Computed values

IBr (#63) | BEEF-vdW (remark: doubtful: it relaxed to a cell whose proportions differ from the given one's by over 8%) | mean atomic volume 46.1 Å3/atom